crystal	symmetry	case	functional	remark	calculated E$_g$ [eV]	lab value
barium tin titanium oxide Ba$_3$SnTi$_2$O$_9$	P4/mmm, #123	under 4 GPa pressure	hybrid DFT (HSE06)	-	3.3	-
yttrium oxide Y$_2$O$_3$	Pbcn, #60	fixed In$_2$O$_3$ cell	GLLB-SC	-	8.0	unstrained Y2O3 (cubic, Ia-3): band gap 5.6 eV
SnSi$_5$C$_4$Ge$_2$	P3m1, #156	(10$\bar{1}$0) in-plane biaxial strain of +1.5%, no out-of-plane cell relaxation	DFT-PBE	-	0.0	-
H$_2$Zn$_2$SiO$_5$	Imm2, #44	-	DFT (r2SCAN)	-	3.8	-
Sn$_2$SbVO$_6$	Amm2, #38	fixed Sn$_2$SbNbO$_6$ cell	rev-vdW-DF2	-	1.2	-
HfNb$_2$CN$_2$	Imm2, #44	-	DFT-PBEsol	-	0.0	-
Pb$_2$ZrGeO$_6$	I4mm, #107	Amm2 ordering, 100% unlike pairs	DFT-PBEsol	-	2.5	-
Ge$_2$ScGaTe$_5$	P3m1, #156	-	revPBE	-	0.0	-
TaSbO5	Cmcm	at 6 GPa	SCAN	-	2.5	-
indium telluride In$_6$Te	R$\bar{3}$m, #166	-	DFT-PBEsol	doubtful: the gap is so narrow that the bands may be crossed or inverted	0.0	-
ZrAl2	Fddd	-	DFT-PBEsol	-	0.0	ZrAl2 (P63/mmc): band gap 0 eV (a metal, no gap)
B2NAs	P-6m2	on the lattice of B2NP	SCAN	-	0.0	-
HgMg$_3$S$_3$Se	P3m1, #156	-	optB88-vdW	-	0.9	-
ZnSn2GeO4	Cm	-	r2SCAN+rVV10	-	1.3	-
SnGeSi4	Cm	+0.8% uniaxial strain along [100]	LAK	-	0.4	-
elpasolite Cs$_2$NaYBr$_6$	Fm$\bar{3}$m, #225	-	DFT-PBEsol	-	4.2	-